First-principles data

compound & space group & system & method & remark & result \\
\hline
cubic La$_7$In & Fm$\bar{3}$m, no. 225 & neutral V$_{\mathrm{La}}$ center (next to 2 In and 10 La), 32-atom supercell, La-rich conditions & HSE06 & doubtful: it includes the strain energy of another functional's geometry & defect formation energy 1.36 eV \\
tetragonal Hf$_5$TaFe$_4$ & P4/mmm, no. 123 & - & PBEsol & - & average volume per atom 15.8 A^3/atom \\